chalcopyrite CuBS₂, shells: Cu 3d S 3p
functional: PBE-1/2 on Cu 3d and S 3p
excess of the least direct gap over the band gap in PBE-1/2 on Cu 3d and S 3p: 0.01 eV